First-principles data

## rock salt MgO, sodium–aluminum defect pair (Na(Mg)–Al(Mg)), charge 0, atom: O with 1 Al at 1.94 Å, 4 Mg at 2.02 to 2.27 Å and 1 Na at 2.22 Å, 1.9 Å from the defect
PBEsol ΔSCF on r²SCAN geometries results
remark: such values missed their lab check
EB(O 1s) − EB(O 1s, perfect crystal): 0.01 eV

## amorphous Al2O3 between TaN(001) electrodes, O atom (bonded to 4 Al at 1.87 to 2.10 Å; 5.4 Å into the amorphous Al2O3 from the electrode's outer plane) in a stack
LAK ΔSCF on r²SCAN geometries results
remark: atoms' shifts narrowly missed their lab check; one small model of the interface; the stack has a lower, rebuilt form; the shift's zero is unsure by a few tenths of an eV
O 1s core-electron binding energy shift (ΔCEBE), zeroed at the mean for amorphous Al2O3 lying 3 to 5.5 Å from the metal: -0.06 eV

## cubic Y2O3 (Ia-3), Ca on Y's site next to F on O's site, charge 0, on the Y site with 6 O at 2.28 Å, atom: O with 3 Y at 2.22 to 2.30 Å and 1 Ca at 2.35 Å, 2.3 Å from the defect
HSE06 ΔSCF on r²SCAN geometries results
remark: such values missed their lab check
EB(O 1s) − EB(O 1s, perfect crystal): -0.31 eV

## half-monolayer (2×1) phase of O in triply coordinated sites on W(110), O atom (in CH3O; bonded to C, and to 3 W of the surface) of the adsorbed product of the step MeOH → OMe* + H* (MeOH dissociates at a bond to H), θ = 0.88 nm⁻²
PBEsol ΔSCF on r²SCAN+rVV10 geometries results
remark: not checked against measurements; the product may have lower forms
core-level O 1s binding-energy shift (relative to O bonded to H and C in gaseous MeOH, after adding the adsorbate-free surface's work function): -1.53 eV